| formula | symmetry | system | functional | remark | substitution energy [eV] |
|---|---|---|---|---|---|
| cubic diamond (C) | - | Si at a substitutional site, 1 out of 32 | SevenNet-l3i5 (machine-learned potential) | - | 4.52 |
| C14 HfOs2 | - | Zr at the Hf position, 1 out of 12 | MACE-MPA-0 (machine-learned potential) | - | 0.08 |
| Se | P3121, No. 152 | Bi at a substitutional site, (0001)-oriented, in-plane biaxial strain of -2.25%, 1 of 27 sites doped | GGA-PBE | doubtful: it includes the strain energy of another functional's geometry | 0.10 |
| ReMoS2Te2 | P3m1 | Sb substituting for Te (next to 3 Re), 1 in 8 | PBE+D3(BJ) | - | -0.31 |
| chalcopyrite CdSiAs2 | I-42d | In substituting for Cd, 1 in 8 | r2SCAN+rVV10 | doubtful: it includes the strain energy of another functional's geometry | 0.81 |
| rock-salt SnTe | - | Br at the Te position, 1 out of 16 | GGA-PBEsol | - | -0.03 |
| MgZn3O4 (magnesium zinc oxide) | Amm2, No. 38 | Cu at the Zn position (site 1 of 2), 1 out of 12 | GGA-PBE | - | 2.50 |
| Al2CS | R3m | N substituting for C, under -2% of biaxial strain in the (0001) plane (on the ordered crystal's own axes), 1 in 7 | r²SCAN | doubtful: it includes the strain energy of another functional's geometry | -1.74 |
| Sc3Ta3Cd2 | P-4m2 | Nb substituting for Ta (next to 4 Cd, 4 Sc and 4 Ta), 1 in 12 | GGA-PBE | - | -0.09 |
| Ge3Si5 | R3m, No. 160 | Al at the Ge position (site 2 of 3), 1 out of 12 | PET-MAD-S 1.6 (machine-learned potential) | - | 0.46 |
| Pt3Bi2S2 (platinum bismuth sulfide) | I213, No. 199 | B at the S position, 1 out of 8 | PET-OMAD-S (machine-learned potential) | - | 1.97 |
| B20 CoSi | P213, No. 198 | As at the Si position, 1 out of 16 | PET-OMat-S (machine-learned potential) | - | 1.56 |
| GaAlNAs | R3m, No. 160 | S at the As position, 1 out of 7 | DFT-LDA | - | -1.85 |
| SiSSe | - | As at the Se position in a sheet, 1 out of 12 | GGA-PBE | doubtful | 1.75 |
| Ge3Si3N8 | P-6 | O substituting for N (next to 1 Ge and 2 Si), 1 in 24 | r²SCAN | doubtful: the cell isn't fully relaxed | 0.31 |
| LaMnSi2 | Cmcm | Ba substituting for La, under -1% of biaxial strain in the (010) plane, 1 in 8 | GGA-PBEsol | doubtful | 1.85 |